Simulation summary

DFT-r2SCAN run on Zr2VGa2 (space group P4/mbm, #127) finished: volume = 18.5 Å³ per atom